DFT results

| formula | symmetry | case | functional | remark | result |
|---|---|---|---|---|---|
| the gas-phase dissociative ionization e⁻ + Ni(NMe2) → Ni + NMe2⁺ + 2 e⁻ | - | - | CCSD(T)//ωB97X-D3(BJ) | not checked against measurements; spin-contaminated; a ground state's spin is unsure; the ion is taken intact, though it has a lower isomer | Eth (thermochemical, 0 K) 11.38 eV |
| Mo | Im-3m, No. 229 | unsupported (100) film with a thickness of 0.47 nm, made, 3 monolayers | r²SCAN | magnetic here, unlike the bulk, perhaps spuriously | DOS at EF 0.788 states/(eV atom) |
| FeB-type HfSi | Pnma | (100) top surface, current in that plane and perpendicular to [010], single crystal with fully diffuse surfaces | r2SCAN + a Boltzmann size-effect model | not checked against measurements; its bulk resistivity comes from a calculation that missed its lab check | film resistivity ρ at t = 5 nm, T = 295 K 45.0 micro-ohm cm; film resistivity ρ at t = 10 nm, T = 295 K 32.6 micro-ohm cm; film resistivity ρ at t = 20 nm, T = 295 K 25.6 micro-ohm cm |
| alpha-Ge | - | B at a substitutional site, at the measured lattice, charge -1, atom: Ge with 1 B at 2.14 Å and 3 Ge at 2.48 to 2.49 Å, 2.1 Å from the defect | PBEsol ΔSCF on r2SCAN geometries | such values missed their lab check; one k-point can split like atoms by about 0.3 eV | Ge 2p core-level shift relative to the perfect crystal -0.25 eV |
| BHF(ads) → BH(ads) + F(ads) on the W(110) surface | - | - | rev-vdW-DF2 | - | B-F bond length in the transition state (breaking bond) 1.92 Å; magnitude of the imaginary frequency at the transition state in the rigid-slab approximation 355 cm^-1; transition-state net Bader charge of the adsorbate -1.07 e; zero-point energy correction to the forward activation energy -0.03 eV |
| single Ir adatom at an A-type step on Ir(111) with Ag in every other edge site | - | - | RPBE | the same calculation in r2SCAN+rVV10 missed its lab check on barriers; the adatom is metastable, as it's lower once it enters or rearranges the surface; the added element's arrangement is assumed | activation energy for adatom hopping on the upper terrace 0.591 eV; migration barrier along the step bottom, by hopping 1.174 eV; Ea for step descent by hopping (initial state at the upper step edge) 1.290 eV; excess energy of the hop-down transition state over the terrace-hop transition state 0.527 eV; step-descent barrier by exchange, from the upper step edge 0.423 eV; ESB for descent by exchange (descent transition state relative to terrace transition state) -0.340 eV |
| interstitial oxygen in amorphous indium zinc oxide (In:Zn = 5:1) | - | site hosting a peroxide anion at net defect charge 0, cation–O distances 1.95 Å (Zn) and 2.36 Å (In) for one atom, 2.12 Å (Zn) and 2.15 Å (In) for the other | HSE06 | a learned potential made the glass; not checked against measurements, and a related check on crystals missed; the RPA puts such levels lower in energy; one site in one model | trap depth Ec − Et (2-/0) 0.30 eV |
| gas-phase dissociative ionization e⁻ + c-C2H4O → C2H3O (SMILES [CH]1CO1) + H⁺ + 2 e⁻ | - | parent molecule: ethylene oxide | ωB97M-V//ωB97X-D3(BJ) | - | Eth (thermochemical, 0 K) 17.87 eV |
| InGaZnO4 | P2/m, No. 10 | In vacancy, row-ordered Ga/Zn, charge state -2, S = 1/2, at the In site coordinated by 6 O (average distance 2.19 Å), approximately Cs symmetry | DD-PBE0 on HSE06 geometries | - | sum of Ga atomic spin populations 0.00 electrons; sum of In atomic spin populations -0.01 electrons; sum of O atomic spin populations 1.00 electrons; sum of Zn atomic spin populations 0.01 electrons |
| Hf0.5Zr0.5O2 in the antipolar Pbca structure with a cation-site Ge doping level of 6.25% | - | epitaxially strained to the (001) plane of the polar phase at -1% biaxial strain, in its own lowest-energy orientation, single Hf15Zr15Ge2O64 SQS | PBEsol | not checked against measurements | shortest edge length of the pseudo-cubic unit cell 4.964 Å; length of the middle pseudocubic axis 5.055 Å; longest cell edge in the pseudocubic setting 5.214 Å |
| bare, unpassivated (-111) surface of the monoclinic polymorph of HfO2 | - | F atom (bonded to Hf of the surface) of reacted XeF2 (split into Xe (on Hf) and 2 × F (on Hf)), θ = 0.76 nm⁻² | r2SCAN ΔSCF on r2SCAN+rVV10 geometries | its lab check passed, but had no case like this; other products may be lower | F 1s binding energy (referenced to the vacuum level of the adsorbate-free surface, calibrated to one measured line) 688.90 eV |
| bare TiN(100) surface | - | Si atom (bonded to N and 3 C) of intact adsorbed SiMe3(NMe2), θ = 0.86 nm⁻² | r2SCAN on r2SCAN+rVV10 geometries | the hole is probably overscreened in this small cell | Q_Bader of Si (final state, incl. core-hole charge) 2.03 e; increase in the adsorbate's Bader electron population with the core hole (an overestimate of the charge transfer) 0.53 |
| gaseous CH2CCHC(CH2)OH | - | 10 Pa in 100 Pa of N2 | unimolecular rate theory on CCSD(T)//PBE0-D3(BJ) | the same calculation in ωB97M-V missed its lab check on main-group rates; faster routes may be missing | log10 of the total unimolecular decomposition rate constant in s⁻¹ at 100 °C, one-step channels -29.2; log10 of the total unimolecular decomposition rate constant in s⁻¹ at 200 °C, one-step channels -20.2; log10 of the total unimolecular decomposition rate constant in s⁻¹ at 300 °C, one-step channels -14.2; log10 of the total unimolecular decomposition rate constant in s⁻¹ at 400 °C, one-step channels -9.8; T(k_tot = 0.01 s⁻¹) for one-step unimolecular decomposition 675 °C |
| gas-phase dissociation CH2=CHCN⁻ → CHCHCN + H⁻ | - | parent molecule: acrylonitrile | ωB97M-V//ωB97X-D3(BJ) | not checked against measurements; more diffuse functions might bind the anion more; the ion is at best metastable; a dipole-bound anion wouldn't show in this basis | dissociation energy at 0 K 4.05 eV |
| aqueous equilibrium [Fe(H2O)6]³⁺ + C6H5O7³⁻ ⇌ [Fe(C6H5O7)(H2O)3] + 3 H2O | - | ligand, in any protonation state: citrate | PBE0-D3(BJ)/SMD//B3LYP-D4 with no outer waters | the same calculation in ωB97M-V/SMD missed its lab check; the method's mean absolute error on like measurements is 8.8 log units | log10 of the association constant at 25 °C 41.7 |
| the gas-phase dissociative electron attachment e⁻ + RuO(OH)2 → Ru(OH)2 + O⁻ | - | - | B2GP-PLYP-D3(BJ)//ωB97X-D3(BJ) | not checked against measurements; a ground state's spin is unsure | Eth (thermochemical, 0 K) 3.53 eV |
| heavily doped SiGe (F-43m) with 1.56% substitution of Si by B ([B] = 3.7×10²⁰ cm⁻³) | - | ordered alloy, periodically repeated neutral dopants, lattice constants fixed at the undoped r2SCAN values, no SOC | TASK on r2SCAN geometries | not checked against measurements | band velocity renormalization v/v_undoped at the Fermi surface (corrected for Brillouin-zone folding) 1; spectral weight of the unfolded band at the Fermi surface 99 %; proportion of the band's wavefunction weight on B sites at E = EF 1.0 %; band weight on replaced host atom (undoped, at FS) 0.6 % |
| CH3NH2 adsorbed on Si-terminated tetragonal WSi2(112) | - | - | rev-vdW-DF2 | this method missed its lab check | chemisorption or physisorption energy (negative if bound) -1.28 eV; energy of formation from CH4(g), NH3(g) and H2(g) -0.24 eV |
| polar orthorhombic (Pca21) ZrO2 with Nd on 6.25% of the cation sites and compensating vacancies on 1.56% of the O sites | - | stress-free, one quasi-random Zr30Nd2O63 cell, single domain, axis 1 the long one and 3 along the polarization as counted from fluorite | HSE06 | not checked against measurements | stiffness coefficient C11 321 GPa; stiffness coefficient C22 375 GPa; stiffness coefficient C33 374 GPa; stiffness coefficient C23 124 GPa; stiffness coefficient C13 97 GPa; stiffness coefficient C12 125 GPa |
| complex of Nb(C2H5)Br4 with Zn(C2H5)Br formed when NbBr5 and Zn(C2H5)2 exchange ligands in the gas phase | - | S = 0 | r2SCAN-D4//ωB97X-D3(BJ) | not checked against measurements | ΔH_298 with respect to the isolated reactants -104.7 kJ/mol |
| polar orthorhombic (Pca21) HfO2 with Ba on 3.12% of the cation sites and compensating vacancies on 1.56% of the O sites | - | biaxially strained (+3%) (111) film, single Hf31BaO63 SQS, coherent polarization reversal by exchange of the polar and nonpolar spacer layers | r²SCAN | the same calculation in r2SCAN+rVV10 missed its lab check; real films switch at far lower fields | Ec,int from the path's maximum slope, forward direction 9.3 MV/cm; Ec,int from the path's maximum slope, backward direction 6.2 MV/cm |
| gaseous titanium tetraiodide (TiI4) | - | Ti atom (bonded to 4 I), isolated molecule | r2SCAN ΔSCF on r2SCAN+rVV10 geometries | its calibration, in a metal, may not carry over; less sure for a transition metal in a compound | Ti 2p3/2 ionization potential (IP, relative to vacuum, aligned to one experimental line) 463.14 eV |
| porous methylated silica glass (SiCOH) containing two CH3 groups per three Si (modeled by Si27C18O45H54) | - | reaction Si-CH3 + HF → Si-F + CH4 of one molecule with one Si-CH3 bond, lowest identified by screening such bonds | rev-vdW-DF2 on r2SCAN+rVV10 geometries | the same calculation in r2SCAN+rVV10 missed its lab check on reaction energies; the glass is a bond-switching model | energy change on reaction (starting from the free gas and the empty glass, by-product lost to the gas phase, negative if energetically favoured) -1.57 eV |
| isolated system of one neutral chromium atom and one neutral lead atom | - | head-on approach along the lowest potential curve found, at the stated c.m. energy | scalar-relativistic r2SCAN | not checked against measurements; lacks spin-orbit coupling, which matters here | minimum approach distance at an energy of 1 eV 2.077 Å; minimum approach distance at an energy of 3 eV 1.930 Å; minimum approach distance at an energy of 10 eV 1.703 Å; minimum approach distance at an energy of 30 eV 1.457 Å; minimum approach distance at an energy of 100 eV 1.162 Å |